First-principles data

compound	system	method	result
second transition state in the aqueous cleavage of the Ge-O bond of GeF3-OSiH3 (a cluster model of SiGe's oxide) by H2O2 (keeping its O-O bond)	3 further explicit waters, etchant at 1 mol/L, associative path; at this point: Ge-O forms	ωB97M-V/SMD//B3LYP-D4	Wiberg bond order (WBO) of the germanium–oxygen bond to the leaving group 0.68; IAO net charge q(Ge) of the central atom 1.85 e; leaving O atom charge (IAO) -0.97 e; bond order (Wiberg) of the nascent Ge–O bond 0.05
first TS of the aqueous Ge(OH)$_{2}$F-OGe(OH)$_{3}$ + HF reaction (Ge-O bond breaking, cluster model of GeO$_{2}$)	3 further explicit waters, etchant at 1 mol/L, associative path; at this point: Ge-F forms and H transfer	ωB97M-V/SMD//B3LYP-D4	Wiberg bond order (WBO) of the germanium–oxygen bond to the leaving group 0.77; IAO net charge q(Ge) of the central atom 1.83 e; leaving O atom charge (IAO) -0.93 e; bond order (Wiberg) of the nascent Ge–F bond 0.12
fourth transition state in the aqueous cleavage of the Ge-O bond of Ge(OH)F2-OGe(OH)3 (a cluster model of GeO2) by water	3 further explicit waters, in pure water, associative path; at this point: H transfer	ωB97M-V/SMD//B3LYP-D4	Wiberg bond order (WBO) of the germanium–oxygen bond to the leaving group 0.46; IAO net charge q(Ge) of the central atom 1.77 e; leaving O atom charge (IAO) -0.84 e
fourth transition state in the aqueous cleavage of the Ge-O bond of Ge(OH)3-OSiH3 (a cluster model of SiGe's oxide) by H2SO4	3 further explicit waters, etchant at 1 mol/L, its parts already together, associative path; at this point: Ge-O breaks	ωB97M-V/SMD//B3LYP-D4	Wiberg bond order (WBO) of the germanium–oxygen bond to the leaving group 0.05; IAO net charge q(Ge) of the central atom 1.78 e; leaving O atom charge (IAO) -0.90 e
first TS of the aqueous Ge(OH)$_{3}$-OGeH$_{3}$ + H$_{3}$PO$_{4}$ reaction (Ge-O bond breaking, cluster model of GeO$_{2}$)	3 further explicit waters, etchant at 1 mol/L, associative path; at this point: Ge-O forms	ωB97M-V/SMD//B3LYP-D4	Wiberg bond order (WBO) of the germanium–oxygen bond to the leaving group 0.71; IAO net charge q(Ge) of the central atom 1.75 e; leaving O atom charge (IAO) -0.89 e; bond order (Wiberg) of the nascent Ge–O bond 0.17
fourth transition state in the aqueous cleavage of the Ge-O bond of GeCl3-OGeH3 (a cluster model of GeO2) by HF with H3O⁺	3 further explicit waters, etchant at 1 mol/L, its parts already together, associative path; at this point: Ge-O breaks and H transfer	ωB97M-V/SMD//B3LYP-D4	Wiberg bond order (WBO) of the germanium–oxygen bond to the leaving group 0.07; IAO net charge q(Ge) of the central atom 1.30 e; leaving O atom charge (IAO) -0.73 e
first intermediate in the aqueous cleavage of the Ge-O bond of Ge(OH)3-OSiH3 (a cluster model of SiGe's oxide) by acid hydrolysis with H3O⁺	3 further explicit waters, etchant at 1 mol/L, associative path; at this point: adduct	ωB97M-V/SMD//B3LYP-D4	Wiberg bond order (WBO) of the germanium–oxygen bond to the leaving group 0.65; IAO net charge q(Ge) of the central atom 1.75 e; leaving O atom charge (IAO) -1.00 e
first transition state (TS1) in the aqueous reaction of H2O with Ge(OH)$_{3}$-OGe(OH)$_{3}$ (GeO$_{2}$ model cluster, Ge-O bond cleavage)	3 further explicit waters, in pure water, associative path; at this point: Ge-O forms	ωB97M-V/SMD//B3LYP-D4	Wiberg bond order (WBO) of the germanium–oxygen bond to the leaving group 0.70; IAO net charge q(Ge) of the central atom 1.74 e; leaving O atom charge (IAO) -0.93 e; bond order (Wiberg) of the nascent Ge–O bond 0.22